Q: What does r2SCAN+rVV10 give for BiBr2I4Tl3 [C2]?
A: The abs(CQ) for Br is 123 MHz and the highest Br NQR frequency is 63.9 MHz.